## PbGeCTe, 2D form, biaxial strain ε∥ = +2%
PBEsol results
remark: doubtful
energy relative to the unstrained cell: 13.54 meV/atom

## Rb2CdHfSe4 [P-6m2], +1.5% biaxial strain in the (0001) plane
PET-OMAD-S (machine-learned potential) results
energy relative to the unstrained cell: 2.844 meV/atom
mean in-plane stress, positive in tension: 0.950 GPa

## InAlSb2 [P-4m2], -1.5% biaxial strain in the (001) plane
PBEsol results
energy relative to the unstrained cell: 3.582 meV/atom
mean in-plane stress, positive in tension: -1.103 GPa

## CdHgZn₂Te₄ [No. 160], +2.25% (0001) biaxial strain, out-of-plane dimension fixed
PBEsol results
energy relative to the unstrained cell: 9.144 meV/atom
mean in-plane stress, positive in tension: 2.094 GPa

## lithium metatitanate [No. 15], biaxially strained by -1.6% in the (001) plane
PBE results
energy relative to the unstrained cell: 4.197 meV/atom
mean in-plane stress, positive in tension: -4.423 GPa

## yttrium orthotantalate [No. 4], biaxially strained by +1% in the (001) plane
PET-OMat-S+D3(BJ) (machine-learned potential) results
energy relative to the unstrained cell: 2.627 meV/atom
mean in-plane stress, positive in tension: 3.482 GPa

## CsGaRe₂O₆ [No. 123], biaxially strained by -3% in the (001) plane
PET-OMat-S (machine-learned potential) results
energy relative to the unstrained cell: 32.09 meV/atom
mean in-plane stress, positive in tension: -13.27 GPa

## ZrTi₃Si₃Ge [No. 6], biaxially strained by +3.6% in the (001) plane
PET-OMat-S (machine-learned potential) results
energy relative to the unstrained cell: 30.55 meV/atom
mean in-plane stress, positive in tension: 8.104 GPa

## ordered Ta₀.₅Nb₀.₅Ru₃ [No. 123], [001]–[110] shear strain: +2.4%
PET-OMAD-S (machine-learned potential) results
energy relative to the unstrained cell: 4.174 meV/atom
shear stress: 3.891 GPa

## MgLa2O4 [I4/mmm], +2.25% shear strain between [110] and [001]
MACE-MPA-0+D3(BJ) (machine-learned potential) results
energy relative to the unstrained cell: 1.599 meV/atom
shear stress: 1.694 GPa

## LaYAl2O6 [I-42m], -0.5% uniaxial strain along [001]
PBEsol results
energy relative to the unstrained cell: 0.274 meV/atom
uniaxial stress, positive in tension: -1.538 GPa

## Fe2Pt2PdNi3 [Pmm2], -4.5% uniaxial strain along [001], other dimensions held
EAM (force field) results
energy relative to the unstrained cell: 18.43 meV/atom
uniaxial stress, positive in tension: -10.91 GPa